With r2SCAN, we obtain for Cu solute atom at the [001] symmetric tilt Σ5 (310) grain boundary in face-centred cubic Ir (substituting for Ir 0.6 Å from the boundary plane, one solute atom per 0.94 nm²) (remark: this method missed its lab check) a segregation energy ΔE_seg from a bulk Ir substitutional site (negative if bound) of 0.07 eV.